Computed values

HSE06 on r2SCAN geometries gives an O atom (bonded to 2 Ga and 1 Zn at 1.82 to 1.99 Å) in a-InGaZnO$_{4}$ obtained at a quenching rate of 3 K ps⁻¹ (defect-free, melt-quenched sample 7) (remark: such values missed their lab check; a learned potential made the glass) a NQCC C_Q for ¹⁷O of 5.16 MHz.